Formula  System  Functional  Remark  Core-level Ga 2p3/2 binding-energy shift (relative to the substrate's own line) [eV]  Initial-state part of the Ga 2p3/2 shift (relative to the substrate's own line) [eV]  Final-state (screening) part of the Ga 2p3/2 shift (relative to the substrate's own line) [eV]
bare amorphous InGaZnO₄ substrate  surface Ga atom (bonded to 3 O, and to Cl of the adsorbate; 1.2 Å below the adsorbate-free surface's top heavy atom) beside intact adsorbed TaCl5, coverage 0.86 per nm²  r2SCAN ΔSCF on r2SCAN+rVV10 geometries  its lab check passed, but had no case like this; one small patch, and a learned potential made the glass; partly dissociated, with a bond stretched by over 18%; a bond of the surface opens  0.95  0.76  0.19